Compound	Functional	Remark	ΔE_v (bottom layer relative to the top layer) [eV]
MoSi2N4/Bi2Te3 van der Waals heterostructure	r2SCAN+rVV10 with HSE06 band edges	this method failed a lab check: barrier for holes	0.387
InSe on HfS2	r2SCAN+rVV10 with HSE06 band edges	this method failed a lab check: barrier for holes	-0.389
HfSeS/ZrSe2 van der Waals heterostructure	r2SCAN+rVV10 with HSE06 band edges	this method failed a lab check: barrier for holes	0.156
HfSSe/WS2 van der Waals heterostructure	r2SCAN+rVV10 with HSE06 band edges	this method failed a lab check: barrier for holes	0.340
BiOCl/Bi2Te2Se van der Waals heterostructure	r2SCAN+rVV10 with HSE06 band edges	this method failed a lab check: barrier for holes	2.54
Sb2Te2Se on PtTeS	r2SCAN+rVV10 with HSE06 band edges	unreliable, as it has next to no gap; this method failed a lab check: barrier for holes	-0.857
SnO/phosphorene van der Waals heterostructure	r2SCAN+rVV10 with HSE06 band edges	this method failed a lab check: barrier for holes	0.803
In2Se3-oct/MoTe2 van der Waals heterostructure	r2SCAN+rVV10 with HSE06 band edges	unreliable, as it has next to no gap; this method failed a lab check: barrier for holes	1.29
CaFI/WSeTe van der Waals heterostructure	r2SCAN+rVV10 with HSE06 band edges	this method failed a lab check: barrier for holes	2.41
BiOCl/MoSSe van der Waals heterostructure	r2SCAN+rVV10 with HSE06 band edges	this method failed a lab check: barrier for holes	2.65
MgAl2Se4/MoSe2 van der Waals heterostructure	r2SCAN+rVV10 with HSE06 band edges	this method failed a lab check: barrier for holes	-0.212
YOI/PtSe2 van der Waals heterostructure	r2SCAN+rVV10 with HSE06 band edges	this method failed a lab check: barrier for holes	1.06
Mg(OH)2 on InSe	r2SCAN+rVV10 with HSE06 band edges	this method failed a lab check: barrier for holes	-0.794
In2Se3-down on SnSe2	r2SCAN+rVV10 with HSE06 band edges	unreliable, as it has next to no gap; this method failed a lab check: barrier for holes	-0.956
HfS2/BiI3 van der Waals heterostructure	r2SCAN+rVV10 with HSE06 band edges	this method failed a lab check: barrier for holes	0.0664
W0.25Mo0.75S2/PtTeSe van der Waals heterostructure	r2SCAN+rVV10 with HSE06 band edges	this method failed a lab check: barrier for holes	0.512
SrFI/W0.5Mo0.5S2 van der Waals heterostructure	r2SCAN+rVV10 with HSE06 band edges	this method failed a lab check: barrier for holes	1.16
BiOCl/WSTe van der Waals heterostructure	r2SCAN+rVV10 with HSE06 band edges	unreliable, as it has next to no gap; this method failed a lab check: barrier for holes	3.46
GaS/PtSeTe van der Waals heterostructure	r2SCAN+rVV10 with HSE06 band edges	this method failed a lab check: barrier for holes	2.00
PbO/SnSe van der Waals heterostructure	r2SCAN+rVV10 with HSE06 band edges	this method failed a lab check: barrier for holes	0.861
HfSe2 on PtSe2	r2SCAN+rVV10 with HSE06 band edges	this method failed a lab check: barrier for holes	0.0129
LaOBr/MoTe2 van der Waals heterostructure	r2SCAN+rVV10 with HSE06 band edges	this method failed a lab check: barrier for holes	2.86
CdCl2/ZrNBr van der Waals heterostructure	r2SCAN+rVV10 with HSE06 band edges	this method failed a lab check: barrier for holes	1.94
MoTeS/MgPSe3 van der Waals heterostructure	r2SCAN+rVV10 with HSE06 band edges	this method failed a lab check: barrier for holes	-0.394